First-principles data

SevenNet-l3i5 (machine-learned potential) run on In4N3As in P3m1, No. 156 finished: formation energy = 0.13 eV/atom